Simulation summary

## La3AuIn2 (space group P4/mmm, #123)
r²SCAN+D3(BJ)-ATM results
DOS within ~0.2 eV of EF: 0.838 states/eV per atom

## Sc2RuCo3 (space group R-3m, #166)
HISS results
DOS within ~0.2 eV of EF: 0.376 states/eV per atom
spin polarization P close to the Fermi level: -14.95 %
largest on-site spin moment: 2.157 Bohr magnetons

## TaNi5 (space group P-62m, #189)
DFT-PBEsol results
DOS within ~0.2 eV of EF: 0.787 states/eV per atom
Hill shear modulus: 84.83 GPa
Young's modulus E in the Hill approximation: 227.8 GPa
elastic stiffness constant C11: 354.4 GPa
elastic stiffness constant C12: 204.8 GPa
elastic stiffness constant C13: 161.0 GPa

## Hf2WTiSi4 (space group Pmm2), on the lattice of Nb2WTiSi4
r²SCAN+SOC results
DOS within ~0.2 eV of EF: 0.628 states/eV per atom